{"compound": "gaseous GeF4(OH2)", "system": "name: aquatetrafluorogermanium", "method": "binary-encounter-Bethe (BEB) theory on G0W0 levels//ωB97X-D3(BJ)", "remark": "not checked against measurements", "total electron-impact ionization cross section at 15 eV [Å²]": 0.0236, "total electron-impact ionization cross section at 20 eV [Å²]": 1.30, "total electron-impact ionization cross section at 30 eV [Å²]": 4.27, "total electron-impact ionization cross section at 50 eV [Å²]": 7.52, "total electron-impact ionization cross section at 70 eV [Å²]": 8.89, "total electron-impact ionization cross section at 100 eV [Å²]": 9.50}
{"compound": "gaseous C2F5Cl", "system": "name: chloropentafluoroethane", "method": "binary-encounter-Bethe (BEB) theory on G0W0 levels//ωB97X-D3(BJ)", "remark": "not checked against measurements", "total electron-impact ionization cross section at 15 eV [Å²]": 0.291, "total electron-impact ionization cross section at 20 eV [Å²]": 1.70, "total electron-impact ionization cross section at 30 eV [Å²]": 5.16, "total electron-impact ionization cross section at 50 eV [Å²]": 9.12, "total electron-impact ionization cross section at 70 eV [Å²]": 10.7, "total electron-impact ionization cross section at 100 eV [Å²]": 11.4}